According to DFT (PBEsol), Cl_Te (site 3 of 3) in Hg5SSeTe3 in Cm (1 out of 9) has a substitutional energy of -0.41 eV.